Calculated properties

- rhombohedral TaBiCs4Cl12 in R-3m, No. 166, -1% biaxial strain parallel to (0001): r²SCAN+D3(BJ)-ATM calculated lowest direct band-gap energy E_dir 1.018 eV
- GeSi3 in R3m: DFT-PBE calculated lowest direct band-gap energy E_dir 1.056 eV